Calculated properties

amorphous HfO2 bearing 6.7 OH groups per square nanometer, surface Hf atom (bonded to 6 O and H; 3.0 Å below the adsorbate-free surface's top heavy atom) beside intact adsorbed SiH3Cl, surface coverage 0.84 nm⁻² by PBEsol ΔSCF on r2SCAN+rVV10 geometries (remark: its lab check passed, but had no case like this; one small patch, and a learned potential made the glass; its calibration, in a metal, may not carry over; at best metastable, as a reacted form is lower; less sure for a transition metal in a compound) -> Hf 4f7/2 core ionization energy (relative to the vacuum level of the surface with no adsorbate, calibrated using one experimental peak) 20.41 eV